Q: What does PBEsol give for In3Al5Sb8 (Cm) (+1% biaxial strain in the (010) plane)?
A: The maximum distance from Sb to its first-shell neighbors is 2.826 Å and the strain along the (010) plane normal is -0.644 %.